Computed values

hybrid DFT (HSE06) gives Li2Zn2InGaP4 [Pmm2, No. 25] a net magnetization of 0.00 Bohr magnetons per atom. DFT (r2SCAN) gives MgCd2Sb2 [P-3m1] a theoretical density of 6.11 g/cm3, an energy relative to the most stable decomposition products of 29 meV/atom, a crystal binding energy relative to isolated atoms of 1.99 eV/atom and an electronic DOS g(EF) of 0.14 per eV per atom. DFT (r2SCAN) gives BAsO3 [P2_12_12_1, No. 19] a calculated band gap of 5.33 eV. DFT (r2SCAN) gives Sc5N4 [R-3m] a net magnetization of 0.00 Bohr magnetons per atom. perturbation theory (r²SCAN) gives Ba3Al2Bi4 [C2/c, No. 15] (temperature: 900, bands: hse06, carriers: holes, doping: 19) an ε_inf specified in the AMSET settings of 11.7. r²SCAN+rVV10 predicts that rhenium ditelluride [P-1, No. 2] has a vdW-corrected r2SCAN phonon thermal conductivity κph in the direction of best heat conduction at 300 K of 23.5 W m-1 K-1. DFT (r2SCAN) predicts that Ag2AlBSe4 [I-4, No. 82] (remark: without LO-TO splitting) has a top zone-centre optical mode of 538 cm⁻¹. DFT (r2SCAN) gives a SrCa6Pd3O12(010) slab [C2, No. 5] (remark: may be polar) a surface formation energy of 1.13 J/m2. DFT (r2SCAN) predicts that SrCoAl4 [Pmma] (spin-orbit: if heavy) has an electron-phonon resistivity at 300 K along the direction of highest conductivity of 18.13 μΩ cm, a ratio of the resistivity along the least conductive direction to that along the most conductive of 1.90, a r2SCAN Ziman electron-phonon resistivity at 77 K, SOC-corrected where applicable of 2.57 μΩ cm, a (1/ρ)(dρ/dT) of the phonon-limited resistivity at 300 K in r2SCAN with any SOC correction of 0.390 % per K, an electron transport relaxation time τtr at 300 K (Drude model, r2SCAN, incl. any SOC correction) of 15.6 fs and a bare plasma frequency from the r2SCAN functional, after any correction for spin-orbit effects of 3.63 eV. rev-vdW-DF2 gives Ag3Br [Pmma, No. 51] a mean atomic volume of 21.6 Å3/atom. a fit to the RPA's screening (on r²SCAN's bands) gives Sr2MgH4F2 [I4/mmm] a screening wave vector of 1.25 Å⁻¹. r²SCAN+rVV10 gives the (321) surface of Ta4W3Sn [Im-3m] a surface formation energy of 3.14 J/m2. r²SCAN+rVV10 with independent particles and HSE06's gap, where absorption reaches 1 per μm gives Na2Cu2SeS [P-6m2, No. 187] a photon energy at which the absorption coefficient reaches 1 μm⁻¹ of 1.23 eV. DFT-PBEsol predicts that V3W [R-3m, No. 166] has a theoretical density of 10.22 g/cm3, an energy relative to the most stable decomposition products of 10 meV/atom and an electronic DOS g(EF) of 1.41 per eV per atom. DFT (r2SCAN) gives a TaNb2Mo3(10-14) slab [P-3m1, No. 164] a surface formation energy of 3.07 J/m2. DFT (r2SCAN) gives Gd3Y5O12 [P1, No. 1] a mean atomic volume of 15.2 Å3/atom.